Mg2YBiO6 (R3) by r²SCAN => length of lattice vector a 5.406 Å, c lattice constant 14.45 Å